Formula & Space group & Functional & Mean atomic volume [Å3/atom] \\
\hline
LiNaO2Ta & Cm & PET-OMat-S (machine-learned potential) & 12.8 \\